First-principles data

* MgAs2Br2 (R-3m): Meep, on r2SCAN with the gap of HSE06 ER of the wire-grid polarizer (WGP) at 193 nm 25.8 dB, wire grid polarizer transmission (193 nm) 29 %